{"compound": "Mn3Ni2Be20Al5", "space_group": "C2, monoclinic", "system": "wavelength: 633, thickness: 10", "method": "r2SCAN, from the optical spectrum", "free-carrier plasma energy [eV]": 1.41}
{"compound": "MnP-type IrSi", "space_group": "Pnma, orthorhombic", "system": "wavelength: 633, thickness: 10", "method": "r2SCAN, from the optical spectrum", "free-carrier plasma energy [eV]": 3.80}